When Y2SbO2 in I4/mmm is calculated with DFT (PBEsol), the ρλ along the c-axis is 4072 10⁻¹⁶ Ω m². We ran PET-OMAD-S (machine-learned potential) on face-centered cubic lead and found that its longitudinal sound speed in the polycrystalline material is 2.083 km s⁻¹, its S-wave velocity of the polycrystalline material is 0.840 km s⁻¹ and its θD^el is 91.08 K. As measured, it has a longitudinal speed of sound of 1.96 km/s (298 K), a transverse speed of sound of 700 m/s (293 K) and a Debye temperature of 88 K (approximate value). When trigonal CsMgSbCl6 in P312 is calculated with r2SCAN meta-GGA (remark: without LO-TO splitting), the highest Γ-point phonon frequency is 294 cm⁻¹. We ran PBEsol+SOC on cubic MgZr3N in Pm-3m and found that its density of states within about 0.2 eV of the Fermi energy is 0.491 states/eV per atom. When Cu2CdSiSe2Te2 in C2 is calculated with HSE06 hybrid DFT, the calculated Eg^dir is 1.361 eV and the harmonic mean of the directional hole effective masses is 0.258 m_e. When tetragonal Mg4Au3Ga in P4/mmm is calculated with rev-vdW-DF2, the density of states within about 0.2 eV of the Fermi energy is 0.283 states/eV per atom. We ran WC on dhcp palladium in P63/mmc (remark: doubtful) and found that its density of states within about 0.2 eV of the Fermi energy is 2.175 states/eV per atom. We ran MS-PBEl on tetragonal TaNi2Si2 in I4/mmm and found that its density of states within about 0.2 eV of the Fermi energy is 0.473 states/eV per atom.